Q: What does mBEEF give for Na3CdH5 (space group I4/mcm)?
A: The electron band mass is 0.61 m₀.

Task: estimate the r2SCAN meta-GGA result for trigonal CaAg2S2 (space group P-3m1).
Answer: electron band mass 0.20 m₀

Q: What does rVV10 give for K2HfI6 (space group R-3) (remark: doubtful)?
A: The electron band mass is 1.23 m₀.

Q: What does r2SCAN meta-GGA give for monoclinic YIn2ScN4 (space group Pm)?
A: The electron band mass is 0.17 m₀.

Q: What does DFT (PBEsol) give for tetragonal GaB4P4Sb (space group I-4)?
A: The electron band mass is 0.31 m₀.

Q: What does SCAN give for GaSeBr (space group P21/m)?
A: The electron band mass is 0.36 m₀.

Task: estimate the r2SCAN meta-GGA result for monoclinic Sc2TlO4F (space group C2/m).
Answer: electron band mass 0.38 m₀

Q: What does DFT-LDA give for cubic TaIrGe (space group F-43m)?
A: The electron band mass is 0.27 m₀.

Task: estimate the r2SCAN+rVV10 result for tetragonal KLi2VO4 (space group I-42m).
Answer: electron band mass 4.34 m₀

Task: estimate the v2-sregTM result for Ca2AuO2I (space group R-3m).
Answer: electron band mass 0.58 m₀

Task: estimate the DFT (PBEsol) result for PbCdSTe (space group R3m).
Answer: electron band mass 0.14 m₀

Task: estimate the HSE06+D3(BJ) result for trigonal AlGa3O4F4 (space group P3m1).
Answer: electron band mass 0.36 m₀

Q: What does DFT (PBEsol) give for KMg2InSe2S2 (space group Fmm2)?
A: The electron band mass is 0.22 m₀.

Task: estimate the r2SCAN meta-GGA result for rhombohedral KSrSCl (space group R3m).
Answer: electron band mass 0.40 m₀

Task: estimate the DFT (PBEsol) result for Sr2LaNbO6 (space group C2/m) (remark: doubtful).
Answer: electron band mass 0.88 m₀

Task: estimate the DFT-LDA result for trigonal AlPGeS (space group P3m1).
Answer: electron band mass 0.44 m₀

Q: What does HSE12 give for ZnGaAlSeTe3 (space group P1)?
A: The electron band mass is 0.40 m₀.

Q: What does PBEsol+D3(BJ) give for MgCdZn3S5 (space group R3m)?
A: The electron band mass is 0.17 m₀.

Q: What does DFT (PBEsol) give for cubic KLiSO4 (space group F-43m)?
A: The electron band mass is 0.64 m₀.

Q: What does WC give for tetragonal Rb3AuI2 (space group I4/mmm)?
A: The electron band mass is 0.60 m₀.

Q: What does DFT-LDA give for rhombohedral Y2LuAlS6 (space group R3)?
A: The electron band mass is 1.06 m₀.

Q: What does DFT (PBEsol) give for tetragonal AgCd2GaS4 (space group I-42m)?
A: The electron band mass is 0.12 m₀.

Q: What does TASK give for trigonal ScAgS2 (space group P3m1)?
A: The electron band mass is 1.01 m₀.

Q: What does vdW-DF3-opt1 give for cubic RbNa2As (space group Fm-3m)?
A: The electron band mass is 0.06 m₀.